DFT results

r2SCAN+rVV10 run on Ag5AlS4 (space group P21) finished: magnetic moment = 0.00 μB/atom